First-principles data

Crystal & Symmetry & System & Theory & Remark & Result \\
\hline
WC & P-6m2 & Ga migration by the vacancy mechanism, on W's site, paired with a vacancy of W, rich limits set by the pure elements or spontaneous vacancies, ignoring other compounds & r2SCAN meta-GGA & this method missed its lab check; diffusion in real samples may be far faster & activation energy of diffusion with equilibrium vacancies (W-rich) 9.02 eV; activation energy of diffusion with equilibrium vacancies (C-rich) 8.56 eV \\
AuAl2 & Fm-3m & Ge migration by the vacancy mechanism, on Al's site, paired with a vacancy of Al, rich limits set by the pure elements or spontaneous vacancies, ignoring other compounds & RPBE on r2SCAN geometries & the same calculation in r2SCAN missed its lab check; diffusion in real samples may be far faster & activation energy of diffusion with equilibrium vacancies (Au-rich) 1.47 eV; activation energy of diffusion with equilibrium vacancies (Al-rich) 2.09 eV \\
RuTi & Pm$\bar{3}$m, cubic & vacancy-assisted cadmium migration, Ru-site species + V_Ru pair, chemical-potential range cut off by elemental precipitation or spontaneous vacancies, stability against other compounds not imposed & optB86b-vdW on r2SCAN geometries & the same calculation in r2SCAN missed its lab check; an upper bound; diffusion in real samples may be far faster & activation energy of diffusion with equilibrium vacancies (Ru-rich) 6.47 eV; activation energy of diffusion with equilibrium vacancies (Ti-rich) 4.94 eV \\
TiAl$_3$ & I4/mmm, tetragonal & vacancy-assisted osmium migration, Os on an Al site next to an Al vacancy, the lowest-energy complex having Os shifted to Ti's site, μ limits set by elemental references or spontaneous vacancies, other phases excluded & r2SCAN meta-GGA & this method missed its lab check; diffusion in real samples may be far faster & activation energy of diffusion with equilibrium vacancies (Ti-rich) 3.04 eV; activation energy of diffusion with equilibrium vacancies (Al-rich) 3.62 eV \\
CoSi$_2$ & Fm$\bar{3}$m, cubic & vacancy-assisted osmium migration, Co-site species + V_Co pair, chemical-potential range cut off by elemental precipitation or spontaneous vacancies, stability against other compounds not imposed & PBEsol on r2SCAN geometries & the same calculation in r2SCAN missed its lab check; an upper bound; diffusion in real samples may be far faster & activation energy of diffusion with equilibrium vacancies (Co-rich) 4.36 eV; activation energy of diffusion with equilibrium vacancies (Si-rich) 2.62 eV \\
Ni2Al3 & P-3m1 & Pd migration by the vacancy mechanism, on Ni's site, paired with a vacancy of Ni, rich limits set by the pure elements or spontaneous vacancies, ignoring other compounds & r2SCAN meta-GGA & this method missed its lab check; the whole cell distorts, so it may depend on the cell's size; diffusion in real samples may be far faster & activation energy of diffusion with equilibrium vacancies (Ni-rich) 4.69 eV; activation energy of diffusion with equilibrium vacancies (Al-rich) 3.10 eV \\
TiN & Fm$\bar{3}$m, cubic & vacancy-assisted scandium migration, Ti-site species + V_Ti pair, chemical-potential range cut off by elemental precipitation or spontaneous vacancies, stability against other compounds not imposed & r2SCAN meta-GGA & this method missed its lab check; diffusion in real samples may be far faster & activation energy of diffusion with equilibrium vacancies (Ti-rich) 6.12 eV; activation energy of diffusion with equilibrium vacancies (N-rich) 3.91 eV \\
Ti$_3$SiC$_2$ & P6$_3$/mmc, hexagonal & vacancy-assisted platinum migration, Si-site substitutional–vacancy pair, vacancy also on the Si site & r2SCAN meta-GGA & this method missed its lab check; diffusion in real samples may be far faster & activation energy of diffusion with equilibrium vacancies (against bulk Si) 2.62 eV \\
Ta2C & P-3m1 & Y migration by the vacancy mechanism, on Ta's site, paired with a vacancy of Ta, rich limits set by the pure elements or spontaneous vacancies, ignoring other compounds & r2SCAN meta-GGA & this method missed its lab check; diffusion in real samples may be far faster & activation energy of diffusion with equilibrium vacancies (Ta-rich) 8.60 eV; activation energy of diffusion with equilibrium vacancies (C-rich) 7.51 eV \\
Rh & Fm$\bar{3}$m, cubic & vacancy-assisted scandium migration, Rh-site substitutional–vacancy pair, vacancy also on the Rh site & PBEsol on r2SCAN geometries & the same calculation in r2SCAN missed its lab check on differences between solutes & activation energy of diffusion with equilibrium vacancies 3.98 eV; activation energy of diffusion at a fixed vacancy concentration 1.82 eV \\
ScAl & Pm-3m & Na migration by the vacancy mechanism, on Sc's site, paired with a vacancy of Sc, rich limits set by the pure elements or spontaneous vacancies, ignoring other compounds & RPBE on r2SCAN geometries & the same calculation in r2SCAN missed its lab check; the whole cell distorts, so it may depend on the cell's size; an upper bound; diffusion in real samples may be far faster & activation energy of diffusion with equilibrium vacancies (Sc-rich) 2.51 eV; activation energy of diffusion with equilibrium vacancies (Al-rich) 1.65 eV \\
OsAl & Pm$\bar{3}$m, cubic & osmium vacancy diffusion, self-diffusion, chemical potentials bounded by the elemental phases or spontaneous vacancy formation, competing compounds not considered & r2SCAN meta-GGA & this method missed its lab check; an upper bound; diffusion in real samples may be far faster & activation energy of diffusion with equilibrium vacancies (Os-rich) 4.29 eV; activation energy of diffusion with equilibrium vacancies (Al-rich) 3.40 eV \\
Ti$_5$Si$_3$ & P6$_3$/mcm, hexagonal & vacancy-assisted potassium migration, Ti-site species + V_Ti pair, chemical-potential range cut off by elemental precipitation or spontaneous vacancies, stability against other compounds not imposed & r2SCAN meta-GGA & this method missed its lab check; diffusion in real samples may be far faster & activation energy of diffusion with equilibrium vacancies (Ti-rich) 5.31 eV; activation energy of diffusion with equilibrium vacancies (Si-rich) 4.00 eV \\
Ru2Al3 & I4/mmm & Sc migration by the vacancy mechanism, on Al's site, paired with a vacancy of Al, rich limits set by the pure elements or spontaneous vacancies, ignoring other compounds & r2SCAN meta-GGA & this method missed its lab check; an upper bound; diffusion in real samples may be far faster & activation energy of diffusion with equilibrium vacancies (Ru-rich) 3.23 eV; activation energy of diffusion with equilibrium vacancies (Al-rich) 4.51 eV \\
Al & Fm$\bar{3}$m, cubic & vacancy-assisted yttrium migration, Al-site substitutional–vacancy pair, vacancy also on the Al site & PBEsol on r2SCAN geometries & the same calculation in r2SCAN missed its lab check on differences between solutes & activation energy of diffusion with equilibrium vacancies 1.05 eV; activation energy of diffusion at a fixed vacancy concentration 0.36 eV \\
Ti$_2$AlC & P6$_3$/mmc, hexagonal & vacancy-assisted beryllium migration, Al-site substitutional–vacancy pair, vacancy also on the Al site & optB86b-vdW on r2SCAN geometries & the same calculation in r2SCAN missed its lab check; diffusion in real samples may be far faster & activation energy of diffusion with equilibrium vacancies (against bulk Al) 3.78 eV \\